Calculated properties

Ba2InSbSe5 (No. 36), holes
functional: r²SCAN + SOC
remark: The undoped crystal's own electrons and holes change the coefficient by 10 μV/K or more up to 10¹⁸ per cm³ at 900 K, and the second set's often at heavier doping and lower temperature too. Those values hang on the gap, and on giving electrons and holes the same relaxation time. r2SCAN usually makes a gap too narrow. HSE06 gives these bands a gap of 1.45 eV
Seebeck coefficient at 600 K (doping 1e+18 per cm³): 617 μV/K
Seebeck coefficient at 600 K (doping 1e+19 per cm³): 419 μV/K
Seebeck coefficient at 600 K (doping 1e+20 per cm³): 226 μV/K
Seebeck coefficient at 600 K (doping 1e+21 per cm³): 53 μV/K

BaMg4Mn6O15 (No. 229)
functional: r²SCAN+U
rms displacement along one axis at 0 K (Ba): 0.055 Å
rms displacement along one axis at 0 K (Mg): 0.048 Å
rms displacement along one axis at 0 K (Mn): 0.036 Å
rms displacement along one axis at 0 K (O): 0.055 Å